## LiAg3Cl2Br2 [P4mm, tetragonal], -2% uniaxial deformation along [100]
PBE results
volume per atom: 22.9 A^3/atom